Simulation summary

AK13 gives AgAsBa₂ (space group R3m, rhombohedral) (remark: doubtful) a direction-averaged hole mass mh (harmonic mean) of 2.022 m_0.
PET-OMat-S (machine-learned potential) gives Ba₃STe₂ (space group I4/mmm, tetragonal) a heat of formation of -1.84 eV/atom.